Computed values

At the DFT (r2SCAN) level, orthorhombic AuAg4Eu (Cmmm) (remark: doubtful: it includes the strain energy of another functional's geometry) shows an energy of mixing from EuAu5 and EuAg5 in the P6/mmm structure of -18.99 meV/atom.